[PBEsol with the coupling to phonons] MgBaSiH (#129): electronic heat capacity coefficient γ_el = 8.25 mJ/(mol K²)
[PBEsol with the coupling to phonons] TlHg3 (#221): electronic heat capacity coefficient γ_el = 5.30 mJ/(mol K²)
[PBEsol with the coupling to phonons] TiAl (titanium aluminide) (#63): electronic heat capacity coefficient γ_el = 5.60 mJ/(mol K²)
[PBEsol with the coupling to phonons] AlTcSc2 (#225): electronic heat capacity coefficient γ_el = 6.69 mJ/(mol K²)
[PBEsol with the coupling to phonons] BiPtCa (#216): electronic heat capacity coefficient γ_el = 6.82 mJ/(mol K²)
[PBEsol with the coupling to phonons] TiCuH (P4/mmm): electronic heat capacity coefficient γ_el = 5.57 mJ/(mol K²)
[PBEsol with the coupling to phonons] Be2CuCo (#123): electronic heat capacity coefficient γ_el = 4.33 mJ/(mol K²)
[PBEsol with the coupling to phonons] La3Ge (#63): electronic heat capacity coefficient γ_el = 26.11 mJ/(mol K²)